{"formula": "AgBiP2Se6", "sg": "R-3", "case": "I replacing Se (I_Se), Wyckoff position 18f (0.0, 0.37, 0.63), at the chemical potential limit most favorable to the defect", "xc": "r²SCAN+rVV10 with HSE06 band edges", "remark": "further charges may be stable", "defect formation energy ΔHD,q (q = +1, EF = EV) [eV]": 0.79, "defect formation energy ΔHD,q (q = 0, EF = EV) [eV]": 1.86, "defect formation energy ΔHD,q (q = -1, EF = EV) [eV]": 2.92}
{"formula": "Hf0.952W0.048Se2", "sg": "P-3m1", "case": "random alloy", "xc": "r²SCAN+rVV10", "alloy mixing energy E_mix [meV atom⁻¹]": 11.8, "interaction parameter Ω [eV per shared site]": 0.784, "spin magnetisation per atom [μ_B/atom]": 0.03, "theoretical density [g/cm³]": 7.44, "(V − V_Vegard)/V_Vegard [%]": 0.1}
{"formula": "Cu2BeSiSe4", "sg": "I-42m", "case": "Ni replacing Cu (Ni_Cu)", "xc": "r²SCAN with HSE06 band edges", "remark": "further charges may be stable", "no-phonon line energy for hole trapping by the defect in charge state -1 [eV]": 1.47, "lattice reorganization energy λ (h⁺ capture, initial q = -1) [eV]": 0.16, "mean phonon energy Eph for capture of a hole by the -1 charge state [meV]": 30, "lower bound on the Huang–Rhys factor S for hole capture in charge state -1": 5.3, "classical hole capture barrier (q = -1) [eV]": 2.71, "emission maximum assuming radiative hole capture by a center of charge -1 [eV]": 1.31}
{"formula": "Ca3PI3", "sg": "I4132", "case": "(110)-oriented surface, top layer half a plane of Ca2I4, then PI3, from the bulk band edges", "xc": "r²SCAN+rVV10", "conduction band minimum below the vacuum level [eV]": 2.95}
{"formula": "CdxMg1−xCN2 (x = 0.1)", "sg": "R-3m", "case": "random mixed crystal", "xc": "hybrid DFT (HSE06)", "calculated energy gap including spin-orbit interaction [eV]": 4.75, "calculated min. direct Eg (sampled k-points) [eV]": 5.78, "calculated bowing parameter b of the energy gap [eV]": 2.90}
{"formula": "Li2NbF6", "sg": "P-31m", "case": "neutral F vacancy, F-rich", "xc": "DFT (r2SCAN)", "ΔEf [eV]": 5.87}
{"formula": "β-Y(BH4)3", "case": "Ca replacing Y (Ca_Y)", "xc": "hybrid DFT (HSE06)", "ε(+/-) − Ev [eV]": 2.86, "Ec − ε(+/-) [eV]": 3.04}
{"formula": "CuAu-I ordered In0.5Ga0.5As", "case": "Te replacing As neighboring Zn replacing Ga (Te_As–Zn_Ga), ordered alloy", "xc": "hybrid DFT (HSE06)", "Eb (Te_As^• + Zn_Ga′ → (Te_As-Zn_Ga)^×, isolated defects minus complex) [eV]": 0.44}